Li11TiP5 (Cm) / r2SCAN, of the electrons alone, at long wavelengths / linear birefringence 0.200 / refractive index 2.768